Simulation summary

Calculations on rhodium neptunium ruthenium oxide (RhNpRuO₆) (P3̄1c) with r²SCAN+U yield a net moment of 0.0 μB/atom.
With r²SCAN+rVV10, we obtain for tantalum niobium vanadium selenide (TaNb₂VSe₈) (R3m) a site moments (Ta) of 0.39 μB and a site moments (V) of 1.14 μB.
Calculations on Mn₃Pd₃Pt₂ intermetallic (Cmmm) with r2SCAN meta-GGA yield a sizes of spin moments (with spin-orbit coupling, Mn) of 4.10 μB and a net spin moment (with spin-orbit coupling) of 4.19 μB per formula unit.
Calculations on strontium titanium oxide (SrTi₂O₅) (C2) with r²SCAN shifted to the HSE06 gap yield an onset of direct absorption at 1 per μm of 4.38 eV, a computed onset above band gap of 0.83 eV, an onset of direct absorption at 10 per μm of 4.85 eV, a direct absorption at 589 nm of 0.00 per μm and an efficiency of an ideal solar cell 0.5 μm thick by direct absorption of 0.0 %.
Calculations on Cu7Ag (R-3m) with r2SCAN meta-GGA yield a shear modulus of 49.5 GPa, a Young's modulus of 134 GPa, a Poisson ratio of 0.35, a density of 9.33 g/cm³, a hydrostatic bulk modulus of 150 GPa and a universal anisotropy index of 1.7.
With r2SCAN meta-GGA, we obtain for AgAu₅Zn₂ intermetallic (Pbam) a plasma frequency of 6.94 eV, a rms Fermi velocity of 10.3 ×10⁵ m/s, a resistivity times mean free path of 11.0 ×10⁻¹⁶ Ω m², a lowest plasma frequency of 6.81 eV, a highest plasma frequency of 7.17 eV and a resistivity times mean free path along best axis of 10.5 ×10⁻¹⁶ Ω m².
Calculations on Ba2CuMn(P2O7)2 (P1) with r²SCAN+U yield an energy of formation of -2.7 eV/atom.
With r2SCAN meta-GGA, we obtain for S₂SbSc₄ (Cmcm) a reflectance (450 nm) of 33 %, a reflectance (550 nm) of 44 %, a reflectance (633 nm) of 46 % and a reflectance (650 nm) of 47 %.
With r2SCAN meta-GGA, we obtain for MgPd₂Au₂ intermetallic (C2/m) a mean Bader basin volume (Mg) of 5.5 Å³, a mean Bader basin volume (Pd) of 17.7 Å³ and a mean Bader basin volume (Au) of 20.1 Å³.
With r2SCAN meta-GGA, we obtain for strontium indium ruthenium oxide (Sr₁₀InRu₄O₂₀) (I4/m) an electrons per atom (filled shells, O 2p) of 5.1 and a band centre from the Fermi level (filled shells, O 2p) of -3.72 eV.
With r²SCAN+rVV10 shifted to the HSE06 gap, we obtain for cesium lead niobium sulfide (CsPbNbS₄) (P2₁/m) a refractive index at 589 nm (nearly perpendicular to the ab plane) of 2.47, a refractive index at 589 nm (along b) of 2.53 and a refractive index at 589 nm (at 4° from a) of 2.69.
Calculations on rubidium niobium sulfide (RbNbS₆) (Cc) with r²SCAN + SOC yield a valence spin splitting of 7 meV and a conduction spin splitting of 15 meV.